Task: estimate the r2SCAN meta-GGA result for silicon substituting for germanium neighboring arsenic substituting for germanium in rutile germanium dioxide (in its lowest form at each charge) (remark: not checked against measurements).
Answer: lowest principal value of the elastic dipole (positive if it expands the crystal) (charge -1, Fermi level at the valence band top) 3.1 eV, middle principal value of the elastic dipole (positive if it expands the crystal) (charge -1, Fermi level at the valence band top) 13.3 eV and highest principal value of the elastic dipole (positive if it expands the crystal) (charge -1, Fermi level at the valence band top) 13.6 eV

Q: What does r2SCAN meta-GGA give for silicon substituting for hafnium neighboring silicon substituting for hafnium in HfZrO₄ (HZO) (Pc) (an ordered alloy, in its lowest form at each charge) (remark: not checked against measurements)?
A: The lowest principal value of the elastic dipole (positive if it expands the crystal) (charge 0) is -27.6 eV, the middle principal value of the elastic dipole (positive if it expands the crystal) (charge 0) is -14.4 eV and the highest principal value of the elastic dipole (positive if it expands the crystal) (charge 0) is 7.2 eV.

Task: estimate the HSE06 hybrid DFT result for Mo on In's site next to interstitial F in bixbyite In2O3 (Ia-3) (in its lowest form at each charge) (remark: the supercell may bias an open shell's anisotropy; not checked against measurements).
Answer: lowest principal value of the elastic dipole (positive if it expands the crystal) (charge +1, Fermi level at the valence band top) -1.5 eV, middle principal value of the elastic dipole (positive if it expands the crystal) (charge +1, Fermi level at the valence band top) 0.7 eV and highest principal value of the elastic dipole (positive if it expands the crystal) (charge +1, Fermi level at the valence band top) 4.6 eV

Q: What does HSE06 hybrid DFT give for germanium substituting for silicon neighboring carbon substituting for oxygen in α-quartz silica (in its lowest form at each charge) (remark: the supercell may bias an open shell's anisotropy; not checked against measurements)?
A: The lowest principal value of the elastic dipole (positive if it expands the crystal) (charge -1, Fermi level at the valence band top) is -0.5 eV, the middle principal value of the elastic dipole (positive if it expands the crystal) (charge -1, Fermi level at the valence band top) is 1.3 eV and the highest principal value of the elastic dipole (positive if it expands the crystal) (charge -1, Fermi level at the valence band top) is 6.3 eV.